Computed values

Q: What does r2SCAN give for a freestanding [111]-oriented nanowire, 0.86 nm in diameter, of W (tungsten) (Im$\bar{3}$m, No. 229) (10 atoms per unit cell)?
A: The DOS at E$_F$ is 1.03 states/(eV atom).

Q: What does PBEsol give for Si randomly substituted for Ti in Ti (titanium) (P6$_3$/mmc, No. 194) (6.2 for every 100 atomic sites of the perfect crystal)?
A: The DOS at E$_F$ is 0.99 states/(eV atom).